| crystal | space group | case | functional | remark | result | experiment |
|---|---|---|---|---|---|---|
| Al<sub>2</sub>MgSi<sub>2</sub> | P-3m1 | (11-20) surface plane, 8.1 Å slab | LDA | - | average DOS within approximately ±0.2 eV of the Fermi level 0.132 states/eV per atom | - |
| Ta<sub>2</sub>LiS<sub>4</sub> | P-3m1 | 2D form, 1 monolayer | PBE+D3(BJ) | - | cleavage energy E<sub>cl</sub> 0.6 J/m2 | - |
| Sc3In2GaN6 | C2/m | - | PBE | - | average volume per atom 12 Å³ per atom | - |
| beta-bismuth monoiodide | - | arsenic incorporated on the bismuth sublattice (As<sub>Bi</sub>) (3-fold site), 1 of 12 replaced | PBEsol+D3(BJ) | doubtful: it includes the strain energy of another functional's geometry | energy of substitution 0.1 eV | - |
| Ru<sub>2</sub>TiTa | Pmma | (100) surface plane, 8.8 Å slab | PBE | - | average DOS within approximately ±0.2 eV of the Fermi level 0.601 states/eV per atom | - |
| GeSn2N4 | P21/m | - | r2SCAN | - | conduction-band effective mass 0.15 m_0 | - |
| AlAg<sub>2</sub>F<sub>5</sub> | P4/mmm | - | PBEsol | - | static dielectric constant ε<sub>0</sub> 15 | - |
| Sn<sub>2</sub>AuPt | P-3m1 | indium incorporated on the tin sublattice (In<sub>Sn</sub>), 1 of 18 replaced | PBE | - | average DOS within approximately ±0.4 eV of the Fermi level 0.419 states/eV per atom | - |
| wurtzite BeTe | P63mc | neutral Be vacancy, 48-atom cell | HSE06 | doubtful | net magnetic moment of the simulation cell (spin only) 2 μB | - |
| Sb<sub>4</sub>S<sub>5</sub>Se | Cm | 2D form, N = 2 layers | PBE+D3(BJ) | doubtful | VBM depth below vacuum 5.2 eV | - |
| tantalum pentoxide | Cmmm | nitrogen incorporated on the oxygen sublattice (N<sub>O</sub>) (site 3 of 3), x_N = 20% | PBEsol | - | theoretical largest energy gap near the Fermi level 1.565 eV; theoretical E<sub>LUMO</sub> − E<sub>HOMO</sub> 0.000 eV | undoped Ta2O5 (phase not stated): band gap = 3.9 eV |
| In3Se2S | Cm | sheet, 2 layers | optB88-vdW | - | conduction-band effective mass 0.17 m_0 | - |